Simulation summary

crystal & space group & case & method & remark & result \\
\hline
ordered Cd0.25Zn0.75S & P-4m2 & - & r2SCAN & - & lowest zone-center optical phonon frequency (negative if imaginary) 55.63 1/cm; ⟨ε_∞⟩ 5.478; polarization-averaged long-wavelength refractive index 2.341; optical anisotropy Δn (n_e − n_o) 0.015 \\
TaAu5 & C2/m & under 6 GPa & PBEsol & without LO-TO splitting & highest phonon wavenumber at q = 0 (without LO–TO splitting) 173 1/cm \\